DFT results

DFT-r2SCAN run on InGaZnO4 in a low-density amorphous state at 5.53 g/cm³, O atom (neighbours Ga at 1.89 Å (which has 4 O), Zn at 1.99 Å (4 O), Ga at 2.10 Å (4 O), In at 2.25 Å (5 O); 2.25 Å from the defect) at an O vacancy (charge +1; the missing O was bonded to 1 In, 1 Ga and 2 Zn; nearest metals Ga at 1.8 Å, Zn at 2.0 Å, In at 2.3 Å, Zn at 2.6 Å and Ga at 3.5 Å) (remark: not checked against measurements; a learned potential made the glass; this form is never the stable one in HSE06) finished: ¹⁷O Fermi contact term = -68.7 MHz, smallest-magnitude principal value of the ¹⁷O hyperfine tensor = -60.8 MHz, ¹⁷O HFC tensor principal value of intermediate magnitude = -61.0 MHz, ¹⁷O hyperfine principal value (largest in magnitude) = -84.3 MHz
harmonic transition-state theory on optB88-vdW//rev-vdW-DF2 run on the reaction SiClI* → SiCl* + I* on Si-terminated tetragonal MoSi2(112) (remark: the same calculation in rev-vdW-DF2 missed its lab check on barriers; the surface itself rearranges) finished: log10 of the reverse rate coefficient in s⁻¹ per surface site at 300 °C, for unit coverages of the reacting species = 9.6
DFT-r2SCAN run on carbon-doped GaAs (F-43m) with a dopant concentration of 3.4×10²⁰ atoms/cm³ (1.56% of the arsenic replaced), periodically repeated neutral dopants, lattice constants fixed at the undoped r2SCAN values finished: mean stress-free linear lattice strain = -0.312 %, Δa/a per unit doping concentration = -9.10 Å³
ωB97M-V//PBE0-D3(BJ) run on gas-phase reaction SiI3N(C(CH3)(NCH(CH3)2))(CH(CH3)2) → SiI3N(C(CH3)(NCH(CH3)2))(CHCH3) + CH3 (remark: not checked against measurements) finished: ΔH_298K of reaction = 327.5 kJ/mol
ωB97X-D3(BJ) run on gaseous In(NCO)⁺, doublet, cation of: (isocyanato)indium finished: indium–nitrogen distance = 2.653 Å
rev-vdW-DF2//r2SCAN+rVV10 run on clean Ru(10-10), reaction BuSH → C4H9S* + H* (by C-H scission; BuSH = butanethiol), in-plane cell area 0.92 nm² (remark: r2SCAN+rVV10 missed its lab check on barriers; its electronic state is in doubt; r2SCAN+rVV10's magnetism here may be an artefact) finished: ΔE‡ (from the adsorbed state) = 0.61 eV, transition-state energy relative to the separated reactants = -1.47 eV
DFT-r2SCAN run on alpha-quartz SiO2 [P3221], (Al_Si–C_O) defect complex, charge +3, atom: O with 1 C at 1.12 Å, part of the defect finished: ground-state partial charge on oxygen from Bader analysis = -1.03 e, shift in the QTAIM atomic charge of O from its value in the defect-free crystal = 0.59 e
r2SCAN+rVV10//rev-vdW-DF2 run on splitting of surface-bound NHN into surface-bound N2 and one hydrogen adatom on the (001) face of beta-Mo2N terminated by molybdenum and nitrogen (remark: not checked against measurements) finished: reaction energy with each species adsorbed separately = -0.23 eV